Computed values

## cerium cobalt beryllium boride CeCo2Be2B4 (Immm)
DFT-PBE results
theoretical VBM–CBM gap: 0.00 eV

## lithium aluminum sulfide LiAlS2 (I-42d)
DFT-HSE06 results
theoretical VBM–CBM gap: 4.55 eV

## orthorhombic ZnGeN2 (Pna2_1)
GW (G0W0 from r2SCAN) results
theoretical VBM–CBM gap: 3.45 eV
experiment: band gap = 3.3 eV (approximate value)

## Li3In intermetallic (Fm-3m)
DFT-r2SCAN results
theoretical VBM–CBM gap: 0.00 eV

## BeC4O4 (I-4)
DD-r2SCANH results
theoretical VBM–CBM gap: 6.01 eV

## CaSnP2Se6 (P-1)
DD-r2SCANH with spin-orbit coupling results
theoretical VBM–CBM gap: 2.36 eV

## Cs3BAs2 (C2/c)
DD-r2SCANH with spin-orbit coupling results
theoretical VBM–CBM gap: 3.00 eV
experiment: Cs3BAs2 (monoclinic): band gap = 1.8 eV (single crystal)

## RaBaPt2 intermetallic (P-6m2)
DFT-r2SCAN results
theoretical VBM–CBM gap: 0.00 eV

## ZnGaBS4 (I-4)
DFT-HSE06 results
theoretical VBM–CBM gap: 3.75 eV

## gold indium oxide AuInO2 (P6_3/mmc)
DFT-HSE06 results
theoretical VBM–CBM gap: 1.06 eV

## GeSbTe2Cl (R3m)
DFT-HSE06 results
theoretical VBM–CBM gap: 1.20 eV

## AgAsSe (R-3m)
DFT-HSE06 results
theoretical VBM–CBM gap: 0.00 eV

## strontium platinum silicide SrPt3Si2 (P6/mmm)
DFT-r2SCAN results
theoretical VBM–CBM gap: 0.00 eV

## potassium protactinium niobium oxide K2PaNbO6 (Fm-3m)
DFT-HSE06 results
theoretical VBM–CBM gap: 4.32 eV

## niobium sulfide NbS3 (Pnma)
DFT-HSE06 results
theoretical VBM–CBM gap: 1.16 eV
experiment: NbS3 (type II, P21/m): band gap = 0.38 eV (Peierls gap 2Δ of the charge-density-wave state)

## Li2GeN2 (I-42d)
DFT-r2SCAN results
theoretical VBM–CBM gap: 3.57 eV